Simulation summary

- Li6Ho(BO3)3 in #14, Gd dopant on a Ho site, growth conditions giving the lowest defect formation energy: r2SCAN with HSE06 band edges formation energy with the Fermi level at midgap 0.10 eV
- Ba3(VO)2(PO4)4 in #2, W dopant on a vanadium site, chemical potentials set by the host's decomposition products: r2SCAN with HSE06 band edges (remark: further charges may be stable) formation energy with the Fermi level at midgap -0.50 eV
- Ba5SrO6 in #12, interstitial H, growth conditions giving the lowest defect formation energy: r2SCAN with HSE06 band edges formation energy with the Fermi level at midgap 0.38 eV
- ZrTiO4 in #13, Al dopant on a Ti site, growth conditions giving the lowest defect formation energy: r2SCAN with HSE06 band edges formation energy with the Fermi level at midgap 0.63 eV
- brannerite-type CdV2O6 in C2/m, Mo on V's site, in the growth that favours it most: r2SCAN with HSE06 band edges (remark: further charges may be stable) formation energy with the Fermi level at midgap -0.57 eV
- Ba2Bi2O5 in #14, Ba-on-Bi antisite, growth conditions giving the lowest defect formation energy: r2SCAN with HSE06 band edges (remark: further charges may be stable) formation energy with the Fermi level at midgap 0.50 eV
- double perovskite La2MgPtO6, Ca dopant on a La site, growth conditions giving the lowest defect formation energy: r2SCAN with HSE06 band edges (remark: further charges may be stable) formation energy with the Fermi level at midgap -0.42 eV
- β-Al2TiO5 in #63, Nb dopant on a Ti site, growth conditions giving the lowest defect formation energy: r2SCAN with HSE06 band edges (remark: further charges may be stable) formation energy with the Fermi level at midgap -0.64 eV